HSE06 run on In₅P₃S₃ [Pmm2] finished: optical dielectric constant = 6.76, frequency of the lowest-lying optic mode at the zone centre = 38 cm^-1, highest zone-centre phonon wavenumber with the longitudinal-optical (LO) correction = 390 cm^-1
a fit to the RPA's screening (on r²SCAN's bands) run on wurtzite-derived zinc silicon nitride finished: reciprocal screening length = 1.45 Å⁻¹